Computed values

BaMgAu2Ga (I-4m2)
functional: r²SCAN
Fermi-level density of states g(EF) in the presence of SOC: 0.46 per eV per atom

Au₆Ge₂Bi (C2/m, no. 12)
functional: r²SCAN
Fermi-level density of states g(EF) in the presence of SOC: 0.35 per eV per atom

Co4IrAl5 (P4/mmm)
functional: r²SCAN
Fermi-level density of states g(EF) in the presence of SOC: 0.24 per eV per atom
cohesive energy with SOC: 4.92 eV/atom

La₂RhPd₄Sb₃ (P4̄m2, no. 115)
functional: r²SCAN
Fermi-level density of states g(EF) in the presence of SOC: 0.70 per eV per atom

LaIrSnH₂ (P6₃/mmc, no. 194)
functional: r²SCAN
Fermi-level density of states g(EF) in the presence of SOC: 0.61 per eV per atom

ordered Ta₀.₅Nb₀.₅Fe (Fm3̄m, no. 225)
functional: r²SCAN
Fermi-level density of states g(EF) in the presence of SOC: 0.74 per eV per atom
cohesive energy with SOC: 5.77 eV/atom

Sr₂CaPt₄Zn₃ (P4̄m2, no. 115)
functional: r²SCAN
Fermi-level density of states g(EF) in the presence of SOC: 0.32 per eV per atom

YAgAu₄ (F4̄3m, no. 216)
functional: r²SCAN
Fermi-level density of states g(EF) in the presence of SOC: 0.46 per eV per atom